Simulation summary

Calculations on the (10-1) facet of double perovskite Sr₂CaTeO₆ (top layer O, then O and O, from the bulk band edges) with DFT-r2SCAN yield a VBM depth below vacuum of 6.55 eV. Calculations on the (10-1) facet of C₁₂H₁₂Br₂N₂Zn (space group P-1, #2) (top layer Br (out of H₂Br₂), then H (out of CH), H, ZnBr (out of ZnCBr), C (out of C₂H), a half-occupied layer of C₂H₂, N, CH (out of C₂H), N, C (out of ZnCBr), C (out of CH), CH₃, CH, C, C₂H, CH₂, C, H₂Br (out of H₂Br₂) and C, from the bulk band edges) with DFT-HSE06 yield a VBM depth below vacuum of 8.77 eV. With DFT-HSE06, we obtain for the (11-20) facet of hexagonal CdTe (top layer CdTe, then CdTe, from the bulk band edges) a VBM depth below vacuum of 5.69 eV. Experimentally, CdTe (F-43m) has an ionisation energy of 5.9 eV (sum of gap and electron affinity). With DFT-HSE06, we obtain for the (001) surface of SrVHTeO6 (space group P21/c) (ending in H over O (out of TeO), O, O, Te (out of TeO) and VO, from the bulk band edges) a VBM depth below vacuum of 7.75 eV. Calculations on the (010) facet of LiGe₂N₃ (space group Cmc2₁, #36) (top layer LiGe₂N₂, then N, from the bulk band edges) with DFT-HSE06 yield a VBM depth below vacuum of 6.73 eV. With r2SCAN+rVV10, we obtain for the (10-10) facet of rhombohedral CsGeCl₃ (top layer 2 Cl, then CsGe, from the bulk band edges) a VBM depth below vacuum of 4.99 eV. With DFT-HSE06, we obtain for the (010) facet of MgMnGe₂O₆ (space group C2/c, #15) (top layer MgO₂, then MnGe₂O₂, from the bulk band edges) a VBM depth below vacuum of 6.31 eV. Calculations on the (010) facet of KAuS₅ (space group Ibam, #72) (top layer a half-occupied layer of K, then AuS₂, from the bulk band edges) with DFT-r2SCAN yield a VBM depth below vacuum of 4.53 eV. Calculations on the (10-12) facet of CaAl2Si2-type BaCd₂As₂ (top layer As, then Cd, from the bulk band edges) with r2SCAN+rVV10 yield a VBM depth below vacuum of 4.26 eV. With DFT-r2SCAN, we obtain for the (001) facet of AgInP₂O₇ (space group P2₁/c, #14) (top layer a half-occupied layer of In, then Ag, O, 2 O, 2 O, O, O, P, P, P, P, O, O, 2 O, 2 O, O, Ag, 2 In and Ag, from the bulk band edges) a VBM depth below vacuum of 7.74 eV. With r2SCAN+rVV10, we obtain for the (100) facet of Pb₂Se₅ (space group P1, #1) (top layer 2 Se, then Se, from the bulk band edges) a VBM depth below vacuum of 5.27 eV. With DFT-HSE06, we obtain for the (10-11) facet of SrNi₂F₆ (space group P-31m, #162) (top layer F, then F and Ni, from the bulk band edges) a VBM depth below vacuum of 8.26 eV. With r2SCAN+rVV10, we obtain for the (10-11) facet of AgCSO₃F₃ (space group R-3, #148) (top layer F, then AgO, from the bulk band edges) a VBM depth below vacuum of 6.65 eV. Calculations on the (11-1) facet of AgAlTeS (space group Cc, #9) (top layer Ag, then S, from the bulk band edges) with DFT-HSE06 yield a VBM depth below vacuum of 5.97 eV. Calculations on the (010) facet of CuAlTeSe (space group Cc, #9) (top layer AlTeSe, then Cu, from the bulk band edges) with DFT-r2SCAN yield a VBM depth below vacuum of 5.09 eV. With DFT-HSE06, we obtain for the (110) facet of AgAs₃O₈ (space group C2/m, #12) (top layer a half-occupied layer of AgAs, then 2 O, from the bulk band edges) a VBM depth below vacuum of 6.85 eV. With DFT-r2SCAN, we obtain for the (103) facet of Ba₂Mn₂OSe₂F₂ (space group I4/mmm, #139) (top layer a half-occupied layer of MnO, then Se, from the bulk band edges) a VBM depth below vacuum of 3.76 eV. Calculations on the (001) facet of K₃BS₃ (space group P2₁/c, #14) (top layer K, then KS, from the bulk band edges) with DFT-HSE06 yield a VBM depth below vacuum of 4.48 eV. With DFT-r2SCAN, we obtain for the (112) facet of Zr₃TiO₈ (space group I-42m, #121) (top layer 2 O, then O, from the bulk band edges) a VBM depth below vacuum of 7.54 eV. With DFT-r2SCAN, we obtain for the (201) surface of YAlGeO5 (space group Pbam) (ending in O over O, from the bulk band edges) a VBM depth below vacuum of 7.03 eV. With r2SCAN+U, we obtain for the (001) facet of SrMn(SeO₃)₂ (space group P2₁/c, #14) (top layer MnSeO, then a half-occupied layer of O, a half-occupied layer of O and O, from the bulk band edges) a VBM depth below vacuum of 5.32 eV. With DFT-HSE06, we obtain for the (100) surface of B20 RuGe (space group P213) (ending in Ru over Ge, from the bulk band edges) a VBM depth below vacuum of 4.59 eV. With DFT-HSE06, we obtain for the (001) facet of fibrous red P (top layer P, then 3 P, from the bulk band edges) a VBM depth below vacuum of 6.03 eV. With DFT-r2SCAN, we obtain for the (100) facet of Rh₂S₃ (space group Pbcn, #60) (top layer S, then Rh, from the bulk band edges) a VBM depth below vacuum of 5.32 eV.